Simulation summary

* magnesium mercury telluride (MgHg2Te3) (No. 8): DFT-PBEsol cell volume per atom 34.1 Å3/atom
* Ba2AuP (Fm-3m), +0.75% biaxial strain in the (111) plane: DFT-PBEsol cell volume per atom 29.2 Å3/atom